Calculated properties

Q: What does r2SCAN+SOC give for electron transport in SnSc<sub>3</sub>B (#221) (remark: The undoped crystal's own electrons and holes change the coefficient by 10 μV/K or more up to 10²¹ per cm³ at 300 K, up to 10²¹ at 600 K and up to 10²¹ at 900 K, and the second set's often at heavier doping and lower temperature too. Those values, of which some even have their sign reversed, hang on the overlap, and on giving electrons and holes the same relaxation time. r2SCAN can close a real gap. HSE06 gives these bands no gap)?
A: The largest ratio of power factor to scattering time at 300 K is 1.1 ×10¹⁰ W/(m K² s), the largest ratio of power factor to scattering time at 600 K is 0.64 ×10¹⁰ W/(m K² s) and the largest ratio of power factor to scattering time at 900 K is 0.35 ×10¹⁰ W/(m K² s).

Q: What does r2SCAN+U give for Al3CrO6 (Pc) (at 600 K)?
A: The median heat-carrier MFP is 30 nm, the median heat-carrier speed is 5.6 km/s and the κ-weighted median phonon relaxation time is 3.9 ps.